1. ordered Mg$_{0.25}$Zn$_{0.75}$S$_{0.5}$Se$_{0.5}$ (Pm): HSE06 hybrid DFT energy of mixing from Zn2SSe and Mg2SSe in the Pmn21 structure -1.620 meV/atom